DFT results

* SrMgPdSnGe [C2221]: optB86b-vdW calculated energy gap 0.00 eV